Calculated properties

The etch step F2(g) → F (on a further Si and a further Si) + F (on its neighbour Si), with the surface's Si-Si parted (the first reaction of F2 near the Ge-Si dimer bond of (*Si)2(*SiF)GeF; Ge in place of the reacting Si atom) on Si(100)-(2×1) passivated with one F per dimer atom (two per dimer) (periodic surface cell, 1.18 nm² in area) was studied in r2SCAN+rVV10 (remark: this method missed its lab check on barriers; another bond may react more easily), where its activation barrier (from the adsorbed state) equals 0.05 eV, its transition-state energy (relative to the separated reactants) equals -0.17 eV, its reverse barrier equals 5.75 eV and its overall barrier (largest rise from any state to a later one) equals 0.05 eV.
Within HSE06-D3(BJ)//r2SCAN+rVV10, the etch step (*O)2Si(OH)2 + HF(g) → (*O)2SiF(OH) + H2O(g) (HF replacing OH, with a neighbouring group of the surface as the proton's relay) on OH-covered amorphous SiO2 (4.1 nm⁻²) (one Si at the site coordinated before the step to O at 1.60, 1.63, 1.64 and 1.64 Å, 1.45 nm² simulation cell) (remark: r2SCAN+rVV10 missed its lab check on barriers; one patch of a glass that a learned potential made; one site of one small amorphous model; the surface is metastable, as it has a lower form) is found to have an activation barrier (from the adsorbed state) of 0.99 eV, a transition-state energy (relative to the separated reactants) of 0.25 eV and a reverse barrier (from the adsorbed products) of 0.45 eV.